Relaxed structures from a DFT study of these cases:
- interstitial Cl in MoN (Pnma)
- a neutral Mo vacancy in MoN (Pnma)
- Cl trapped at a vacancy of Mo in MoN (Pnma)
- a neutral N vacancy in MoN (Pnma)
- Cl trapped at a vacancy of N in MoN (Pnma)
- Cl migration by the interstitial mechanism in MoN (Pnma); at rest Cl takes a site of N and pushes that atom out

They can include metastable forms, forms that only their symmetry keeps from distorting, and reference structures, such as a clean host or a free molecule. Many lattices were held, and may come from another functional. Learned potentials proposed many of the starting structures, and made any amorphous part.

A supercell (1 Cl, 48 Mo and 48 N atoms), relaxed in r2SCAN:
97
Lattice="-5.6243 -8.5706 0 -5.6243 8.5706 0 -5.6243 0 -10.0441" pbc="T T T"
N -6.938 -0.686 -9.663
N -12.533 2.125 -9.664
N -6.99 2.19 -9.653
N -12.539 -3.558 -9.625
N -12.573 -0.703 -9.607
N -12.614 4.962 -9.62
Mo -8.433 0.691 -8.953
Mo -8.432 -5.103 -8.904
Mo -14.064 -2.155 -8.902
Mo -8.414 -2.067 -8.942
Mo -14.054 0.758 -8.889
Mo -8.431 3.687 -8.81
Mo -11.224 -5.009 -8.66
Mo -11.233 -2.158 -8.724
Mo -11.207 0.736 -8.707
Mo -5.657 0.76 -8.709
Mo -11.253 3.573 -8.684
Mo -11.271 6.397 -8.668
N -9.723 -3.554 -7.972
N -9.714 -0.725 -7.975
N -9.726 2.181 -7.955
N -9.848 7.879 -8.024
N -9.778 -6.449 -7.924
N -9.802 5.036 -7.902
N -12.726 -2.148 -7.189
N -7.194 0.746 -7.152
N -12.618 0.758 -7.161
N -7.113 -2.131 -7.149
N -12.794 3.533 -7.141
N -7.01 3.539 -7.124
Mo -11.179 -0.785 -6.551
Mo -5.713 -0.567 -6.456
Mo -14.087 -0.51 -6.507
Mo -11.224 -3.491 -6.417
Mo -5.633 2.077 -6.415
Mo -11.238 2.203 -6.414
Mo -11.331 4.867 -6.429
Mo -8.373 4.817 -6.295
Mo -8.444 -6.473 -6.171
Mo -8.452 -0.779 -6.152
Mo -8.447 -3.519 -6.134
Mo -8.435 2.195 -6.144
N -9.92 -5.01 -5.467
N -9.913 0.725 -5.479
N -9.927 -2.151 -5.404
N -4.879 -2.115 -5.421
N -4.299 0.682 -5.416
N -9.933 3.609 -5.397
N -9.148 6.48 -5.407
N -6.925 -6.42 -4.642
Cl -12.564 -0.725 -4.605
N -6.981 -0.691 -4.632
N -6.958 2.14 -4.579
N -6.924 5.005 -4.622
N -6.999 -3.583 -4.549
Mo -8.444 -5.047 -3.92
Mo -8.435 -2.078 -3.882
Mo -8.441 0.666 -3.916
Mo -8.426 3.608 -3.873
Mo -2.893 0.899 -3.763
Mo -5.63 -5.041 -3.615
Mo -11.13 -2.319 -3.554
Mo -5.706 -2.088 -3.555
Mo -5.645 0.647 -3.637
Mo -11.166 0.885 -3.586
Mo -5.625 3.612 -3.636
Mo -8.412 6.227 -3.528
N -9.683 -3.633 -2.884
N -4.245 -3.58 -2.913
N -9.766 -0.69 -2.895
N -4.134 -0.731 -2.921
N -9.709 2.175 -2.895
N -4.225 2.176 -2.93
N -7.092 -7.848 -2.102
N -7.106 -5.022 -2.103
N -7.103 0.697 -2.099
N -7.114 3.583 -2.09
N -7.187 -2.132 -2.036
N -6.972 6.393 -2.001
Mo -5.66 -3.545 -1.362
Mo -11.224 -0.657 -1.375
Mo -5.633 2.178 -1.382
Mo -5.621 -6.438 -1.329
Mo -5.639 -0.755 -1.343
Mo -5.597 4.912 -1.32
Mo -2.798 -0.791 -1.216
Mo -8.425 2.139 -1.167
Mo -2.811 2.139 -1.185
Mo -8.436 -3.667 -1.107
Mo -8.444 -0.652 -1.089
Mo -8.44 5.041 -1.116
N -4.296 0.68 -0.473
N -4.298 -4.995 -0.416
N -9.903 -2.168 -0.428
N -4.306 -2.137 -0.415
N -9.921 0.758 -0.378
N -4.282 3.53 -0.337

A supercell (1 Cl, 48 Mo and 48 N atoms), relaxed in r2SCAN:
97
Lattice="-5.6243 -8.5706 0 -5.6243 8.5706 0 -5.6243 0 -10.0441" pbc="T T T"
N -12.643 -3.519 -9.685
N -7.077 -0.762 -9.654
N -6.938 2.14 -9.658
N -12.517 5.001 -9.675
N -12.491 -0.767 -9.638
N -12.576 2.168 -9.646
Mo -8.359 -4.849 -8.953
Mo -13.955 0.558 -8.96
Mo -8.451 3.536 -8.956
Mo -8.449 -2.213 -8.944
Mo -14.063 -2.079 -8.897
Mo -8.44 0.796 -8.922
Mo -5.679 0.506 -8.821
Mo -11.354 -4.853 -8.69
Mo -11.23 -2.205 -8.655
Mo -11.222 0.784 -8.658
Mo -11.259 6.446 -8.737
Mo -11.207 3.506 -8.632
N -9.755 -0.694 -7.977
N -9.769 5.032 -7.983
N -10.434 -6.468 -7.949
N -9.094 -6.455 -7.913
N -9.742 -3.631 -7.895
N -9.738 2.125 -7.902
N -9.763 7.853 -7.936
N -7.182 -2.176 -7.162
N -7.096 0.748 -7.168
N -12.681 -2.145 -7.126
N -12.709 0.684 -7.108
N -12.643 3.601 -7.104
N -7.281 3.676 -7.139
Mo -5.712 -0.888 -6.489
Mo -11.246 -3.561 -6.366
Mo -11.218 -0.645 -6.42
Mo -11.215 2.065 -6.376
Mo -11.245 5.062 -6.438
Mo -5.864 2.469 -6.315
Mo -13.981 -0.84 -6.202
Mo -8.435 -0.648 -6.162
Mo -8.46 5.093 -6.163
Mo -8.254 -6.308 -6.084
Mo -8.437 -3.618 -6.117
Mo -8.474 2.08 -6.111
N -9.902 -2.134 -5.47
Cl -4.402 0.778 -5.475
N -9.925 3.595 -5.462
N -9.904 -5.021 -5.423
N -9.918 0.678 -5.371
N -9.958 6.45 -5.412
N -6.956 -3.579 -4.607
N -12.564 -0.717 -4.615
N -6.926 -0.739 -4.61
N -6.941 5.005 -4.623
N -6.825 -6.431 -4.524
N -7.046 2.113 -4.505
Mo -8.435 -2.103 -3.918
Mo -8.44 0.619 -3.862
Mo -8.457 3.64 -3.909
Mo -8.425 6.382 -3.894
Mo -8.421 -5.052 -3.84
Mo -2.716 0.781 -3.769
Mo -5.62 -2.193 -3.652
Mo -11.245 -2.129 -3.655
Mo -5.637 3.49 -3.675
Mo -5.608 -4.929 -3.603
Mo -11.215 0.624 -3.61
Mo -5.682 0.752 -3.478
N -9.768 -3.605 -2.965
N -4.159 -0.703 -2.95
N -4.113 -3.548 -2.879
N -9.757 -0.76 -2.857
N -9.76 2.135 -2.939
N -4.146 2.134 -2.876
N -7.133 -2.151 -2.151
N -7.105 -7.85 -2.083
N -7.1 -4.994 -2.064
N -7.13 3.592 -2.135
N -7.119 6.452 -2.107
N -7.133 0.704 -2.018
Mo -5.612 -6.454 -1.376
Mo -5.638 -3.514 -1.37
Mo -5.628 -0.776 -1.37
Mo -5.645 2.229 -1.354
Mo -5.63 4.984 -1.418
Mo -11.245 -0.642 -1.295
Mo -8.428 -0.787 -1.152
Mo -8.437 4.975 -1.161
Mo -8.464 -3.526 -1.147
Mo -2.844 -0.666 -1.141
Mo -2.815 2.099 -1.147
Mo -8.445 2.203 -1.092
N -4.332 -4.968 -0.373
N -4.295 -2.163 -0.411
N -9.956 -2.13 -0.406
N -9.86 0.716 -0.396
N -4.345 0.747 -0.415
N -4.304 3.559 -0.423

A supercell (1 Cl, 48 Mo and 48 N atoms), relaxed in r2SCAN:
97
Lattice="-5.6243 -8.5706 0 -5.6243 8.5706 0 -5.6243 0 -10.0441" pbc="T T T"
N -6.916 2.175 -9.681
N -12.555 4.95 -9.692
N -12.58 -3.522 -9.592
N -12.619 -0.72 -9.644
N -6.947 -0.695 -9.611
N -12.573 2.148 -9.61
Mo -8.399 -2.215 -8.969
Mo -14.141 -2.12 -9.028
Mo -8.438 -4.968 -8.892
Mo -11.121 -1.98 -8.864
Mo -14.062 0.696 -8.943
Mo -8.407 0.816 -8.942
Mo -8.422 3.545 -8.921
Mo -11.234 0.703 -8.763
Mo -11.261 6.356 -8.688
Mo -11.241 -5.036 -8.643
Mo -5.631 0.802 -8.64
Mo -11.253 3.625 -8.63
N -9.6 -0.673 -8.055
N -9.765 2.143 -7.951
N -9.78 4.972 -7.956
N -9.848 7.88 -8.013
N -9.74 -6.417 -7.914
N -9.788 -3.537 -7.943
N -7.125 -2.173 -7.18
N -12.741 0.629 -7.196
N -13.428 -2.16 -7.125
N -12.088 -2.173 -7.122
N -7.113 0.744 -7.099
N -12.738 3.564 -7.099
N -7.145 3.598 -7.142
Mo -11.051 -0.575 -6.591
Mo -5.673 -0.775 -6.434
Mo -11.26 2.077 -6.435
Mo -5.639 2.199 -6.36
Mo -11.283 5.054 -6.407
Mo -11.188 -3.769 -6.281
Mo -8.434 -6.501 -6.154
Mo -8.412 -0.78 -6.171
Mo -14.262 -0.56 -6.194
Mo -8.426 -3.504 -6.137
Mo -8.441 2.196 -6.122
Mo -8.551 4.831 -6.111
N -9.807 -5.051 -5.425
N -9.927 -2.162 -5.431
N -9.861 0.737 -5.415
N -4.419 0.77 -5.399
N -10.012 3.525 -5.406
N -9.97 6.424 -5.396
Cl -12.488 -0.707 -4.668
N -6.915 -6.462 -4.642
N -6.953 -3.539 -4.571
N -6.937 -0.722 -4.646
N -6.969 2.172 -4.577
N -6.968 5.011 -4.646
Mo -8.406 -5.053 -3.9
Mo -8.425 -2.062 -3.897
Mo -8.409 0.659 -3.905
Mo -8.456 3.615 -3.852
Mo -8.521 6.292 -3.856
Mo -2.9 0.857 -3.835
Mo -5.627 3.635 -3.711
Mo -5.636 -5.038 -3.622
Mo -11.171 -2.313 -3.566
Mo -5.633 -2.051 -3.623
Mo -5.65 0.704 -3.626
Mo -11.157 0.911 -3.574
N -9.675 -3.602 -2.922
N -4.212 -3.588 -2.918
N -9.788 -0.704 -2.919
N -4.134 -0.684 -2.911
N -9.687 2.177 -2.876
N -4.175 2.183 -2.904
N -7.115 -7.804 -2.153
N -7.109 3.56 -2.158
N -7.112 -5.01 -2.064
N -7.139 -2.112 -2.114
N -7.124 0.675 -2.061
N -7.087 6.386 -2.081
Mo -5.651 -3.526 -1.387
Mo -11.252 -0.659 -1.402
Mo -5.638 2.159 -1.384
Mo -5.625 4.895 -1.37
Mo -5.622 -6.447 -1.337
Mo -5.607 -0.804 -1.314
Mo -8.455 -0.742 -1.158
Mo -2.818 2.111 -1.152
Mo -8.436 4.918 -1.159
Mo -8.445 -3.543 -1.13
Mo -2.774 -0.657 -1.145
Mo -8.439 2.19 -1.105
N -9.982 -2.16 -0.476
N -4.186 -2.174 -0.528
N -4.332 -4.997 -0.386
N -9.918 0.726 -0.415
N -4.299 0.713 -0.435
N -4.29 3.56 -0.392

A supercell (1 Cl, 47 Mo and 48 N atoms), relaxed in r2SCAN:
96
Lattice="-5.6243 -8.5706 0 -5.6243 8.5706 0 -5.6243 0 -10.0441" pbc="T T T"
N -12.579 -0.717 -9.659
N -6.938 2.114 -9.676
N -12.561 5.017 -9.675
N -12.623 -3.596 -9.602
N -6.102 -0.711 -9.566
N -12.619 2.164 -9.605
Mo -8.436 -4.934 -8.9
Mo -8.534 -2.314 -8.852
Mo -14.067 -2.083 -8.945
Mo -14.07 0.655 -8.94
Mo -8.526 0.88 -8.857
Mo -8.438 3.503 -8.898
Mo -11.252 -5.035 -8.666
Mo -11.289 -2.109 -8.627
Mo -11.294 0.682 -8.647
Mo -5.577 0.851 -8.625
Mo -11.246 3.591 -8.641
Mo -11.205 6.288 -8.649
N -9.703 -6.388 -7.924
N -9.824 -3.597 -7.915
N -9.774 -0.705 -7.942
N -9.82 2.147 -7.913
N -9.705 4.975 -7.928
N -9.708 7.846 -7.867
N -7.107 -2.143 -7.171
N -7.075 0.719 -7.15
N -12.758 -2.131 -7.087
N -12.798 0.702 -7.107
N -12.74 3.58 -7.111
N -7.148 3.559 -7.125
Mo -11.276 -3.608 -6.394
Mo -5.618 -0.752 -6.42
Mo -11.277 -0.669 -6.394
Mo -11.276 2.098 -6.392
Mo -5.625 2.211 -6.364
Mo -11.249 5.021 -6.374
Mo -8.446 -3.548 -6.189
Mo -8.432 -0.7 -6.203
Mo -8.444 2.095 -6.189
Mo -8.446 -6.407 -6.137
Mo -14.09 -0.727 -6.088
Mo -8.447 5.011 -6.137
N -9.92 -2.121 -5.484
N -9.92 -4.988 -5.404
N -9.915 0.695 -5.447
N -4.318 0.739 -5.436
N -9.932 3.566 -5.438
N -9.935 6.406 -5.402
N -6.936 -6.442 -4.628
N -6.987 -3.575 -4.618
N -12.574 -0.711 -4.57
N -6.916 -0.72 -4.63
N -6.987 2.153 -4.617
N -6.936 5.002 -4.628
Mo -8.44 -5.081 -3.885
Mo -8.431 -2.078 -3.937
Mo -8.425 0.646 -3.927
Mo -2.801 0.736 -3.87
Mo -8.447 3.652 -3.893
Mo -8.42 6.404 -3.863
Mo -5.63 -5.003 -3.651
Mo -11.214 -2.208 -3.677
Mo -11.216 0.778 -3.673
Mo -5.632 3.572 -3.651
Mo -5.63 -2.169 -3.621
Mo -5.627 0.743 -3.621
N -9.718 -3.598 -2.96
N -4.212 -0.716 -2.992
N -9.72 2.164 -2.961
N -4.157 -3.567 -2.898
N -9.788 -0.713 -2.934
N -4.156 2.142 -2.9
N -7.06 -7.79 -2.191
N -7.048 6.361 -2.189
N -7.115 -5.04 -2.123
N -7.146 -2.133 -2.094
N -7.132 0.703 -2.088
N -7.128 3.61 -2.132
Mo -11.33 -0.712 -1.527
Mo -5.632 -6.466 -1.416
Mo -5.684 -3.546 -1.402
Mo -5.602 -0.726 -1.401
Mo -5.68 2.132 -1.402
Mo -5.631 5.024 -1.417
Mo -2.855 2.225 -1.161
Mo -8.48 4.912 -1.159
Mo -8.458 -3.656 -1.107
Mo -8.46 -0.71 -1.125
Mo -8.456 2.222 -1.108
N -9.866 -2.196 -0.481
Cl -2.6 -0.719 -0.474
N -9.866 0.767 -0.481
N -4.339 -5.001 -0.395
N -4.34 3.568 -0.392
N -4.516 -2.296 -0.333
N -4.516 0.863 -0.338

A supercell (1 Cl, 47 Mo and 48 N atoms), relaxed in r2SCAN:
96
Lattice="-5.6243 -8.5706 0 -5.6243 8.5706 0 -5.6243 0 -10.0441" pbc="T T T"
N -12.547 -0.696 -9.663
N -6.389 -0.71 -9.678
N -6.958 2.144 -9.658
N -12.559 5.054 -9.677
N -12.574 -3.588 -9.603
N -7.715 -0.714 -9.587
N -12.566 2.147 -9.6
Mo -8.417 -4.944 -8.904
Mo -8.539 -2.302 -8.905
Mo -14.023 -2.081 -8.948
Mo -14.036 0.663 -8.937
Mo -8.531 0.894 -8.829
Mo -8.441 3.556 -8.842
Mo -11.254 -5.066 -8.655
Mo -11.25 -2.084 -8.676
Mo -5.545 0.855 -8.669
Mo -11.259 0.652 -8.63
Mo -11.254 3.657 -8.648
Mo -11.182 6.294 -8.612
N -9.689 -6.396 -7.941
N -9.846 -3.614 -7.912
N -9.756 -0.716 -7.917
N -9.874 2.198 -7.896
N -9.699 4.997 -7.902
N -9.765 7.855 -7.947
N -12.761 -2.131 -7.155
N -7.098 0.714 -7.185
N -12.756 3.584 -7.152
N -7.099 -2.175 -7.121
N -12.749 0.684 -7.077
N -7.118 3.547 -7.088
Mo -11.274 -3.529 -6.406
Mo -11.257 -0.776 -6.383
Mo -5.634 -0.675 -6.445
Mo -5.619 2.095 -6.405
Mo -11.277 2.181 -6.373
Mo -11.248 4.926 -6.368
Mo -8.446 -3.637 -6.176
Mo -14.085 -0.812 -6.173
Mo -8.437 2.064 -6.191
Mo -8.441 -6.365 -6.148
Mo -8.43 -0.671 -6.147
Mo -8.439 5.045 -6.106
N -9.874 -2.156 -5.46
N -4.296 0.711 -5.476
N -9.969 -4.997 -5.422
N -9.952 0.704 -5.444
N -9.896 3.548 -5.406
N -9.962 6.407 -5.424
N -6.93 2.134 -4.662
N -6.991 -6.445 -4.554
N -6.934 -3.623 -4.65
N -12.579 -0.737 -4.643
N -6.943 -0.698 -4.586
N -6.957 5.024 -4.575
Mo -2.867 0.633 -4.018
Mo -8.445 -4.956 -3.874
Mo -8.412 -2.209 -3.93
Mo -8.418 0.777 -3.897
Mo -8.421 3.542 -3.894
Mo -8.447 6.487 -3.842
Mo -11.232 -2.116 -3.688
Mo -11.193 0.668 -3.726
Mo -5.617 -4.972 -3.639
Mo -5.628 -2.215 -3.62
Mo -5.619 0.782 -3.636
Mo -5.619 3.536 -3.632
N -9.664 -0.722 -2.995
N -4.233 -0.718 -3.001
N -9.76 -3.57 -2.92
N -4.112 -3.583 -2.914
N -9.756 2.149 -2.911
N -4.121 2.156 -2.921
N -7.148 -5.019 -2.123
N -7.077 -2.151 -2.062
N -7.109 0.729 -2.119
N -7.084 3.575 -2.088
N -7.066 6.393 -2.133
Cl -1.75 0.475 -1.948
Mo -11.118 -0.87 -1.451
Mo -5.625 -3.621 -1.367
Mo -5.501 -0.645 -1.38
Mo -5.644 2.071 -1.375
Mo -5.625 5.054 -1.417
Mo -5.574 -6.31 -1.338
Mo -8.364 -0.677 -1.156
Mo -8.435 5.005 -1.151
Mo -8.426 -3.62 -1.098
Mo -8.413 2.17 -1.115
Mo -2.908 2.297 -1.04
N -4.285 -4.99 -0.393
N -9.853 -2.169 -0.424
N -4.354 -2.184 -0.426
N -9.887 0.737 -0.449
N -4.352 3.61 -0.371
N -4.351 0.778 -0.341

A supercell (1 Cl, 48 Mo and 47 N atoms), relaxed in r2SCAN:
96
Lattice="-5.6243 -8.5706 0 -5.6243 8.5706 0 -5.6243 0 -10.0441" pbc="T T T"
N -12.545 -3.544 -9.625
N -12.598 -0.706 -9.639
N -6.912 -0.71 -9.643
N -12.501 2.14 -9.63
N -6.988 2.133 -9.623
N -12.567 5.009 -9.639
Mo -14.061 -2.184 -8.944
Mo -8.421 -2.075 -8.915
Mo -8.436 0.658 -8.948
Mo -14.046 0.783 -8.91
Mo -8.425 3.647 -8.904
Mo -8.339 -5.058 -8.817
Mo -11.247 -2.083 -8.67
Mo -5.625 0.778 -8.662
Mo -11.219 3.633 -8.669
Mo -11.235 0.659 -8.645
Mo -11.235 6.392 -8.643
Mo -11.305 -5.042 -8.489
N -9.781 -3.569 -7.952
N -9.752 2.15 -7.975
N -9.759 7.883 -7.977
N -9.763 -6.421 -7.884
N -9.741 -0.723 -7.911
N -9.74 5.012 -7.902
N -12.768 -2.145 -7.163
N -7.148 0.715 -7.161
N -7.104 -2.144 -7.099
N -12.727 0.716 -7.101
N -12.733 3.569 -7.124
N -7.15 3.572 -7.035
Mo -11.259 -3.505 -6.386
Mo -11.261 -0.78 -6.406
Mo -5.63 -0.659 -6.436
Mo -5.642 2.06 -6.353
Mo -11.239 2.191 -6.427
Mo -11.251 4.945 -6.392
Mo -8.44 -6.382 -6.153
Mo -14.074 -0.761 -6.155
Mo -8.449 -0.672 -6.163
Mo -8.445 -3.624 -6.144
Mo -8.45 2.078 -6.116
Mo -8.451 5.063 -6.127
N -9.966 -5.004 -5.432
N -9.911 -2.147 -5.432
N -9.969 0.7 -5.431
N -4.29 0.714 -5.43
N -9.897 3.571 -5.436
N -9.968 6.439 -5.429
N -6.928 -0.683 -4.662
N -6.935 -6.423 -4.643
N -6.958 -3.581 -4.593
N -12.568 -0.746 -4.614
N -6.961 2.126 -4.569
N -6.94 5.016 -4.617
Mo -8.433 -5.043 -3.903
Mo -8.426 -2.1 -3.926
Mo -8.435 0.673 -3.873
Mo -2.805 0.728 -3.924
Mo -8.441 3.599 -3.896
Mo -8.434 6.393 -3.872
Mo -5.631 -2.075 -3.693
Mo -11.257 0.722 -3.698
Mo -5.626 3.612 -3.656
Mo -5.624 -5.047 -3.635
Mo -11.221 -2.195 -3.623
Mo -5.602 0.675 -3.627
N -9.716 -3.603 -2.923
N -4.179 -3.538 -2.94
N -9.77 -0.703 -2.928
N -4.106 -0.739 -2.919
N -9.748 2.099 -2.919
N -4.139 2.161 -2.934
N -7.19 -7.894 -2.135
N -7.101 -5.021 -2.129
N -7.195 -2.095 -2.13
N -7.058 0.682 -2.106
N -7.139 3.577 -2.109
N -7.053 6.423 -2.11
Mo -5.714 -6.629 -1.464
Mo -5.714 -3.388 -1.476
Mo -5.627 -0.765 -1.393
Mo -11.252 -0.681 -1.408
Mo -5.61 2.205 -1.397
Mo -5.609 4.919 -1.384
Mo -8.352 1.999 -1.191
Mo -8.363 5.138 -1.161
Mo -8.44 -3.642 -1.132
Mo -2.814 -0.775 -1.142
Mo -8.453 -0.663 -1.105
Mo -2.834 2.199 -1.101
N -9.92 -2.165 -0.453
N -4.296 0.692 -0.452
Cl -4.401 -5.006 -0.42
N -4.318 -2.128 -0.388
N -9.948 0.737 -0.383
N -4.295 3.589 -0.367
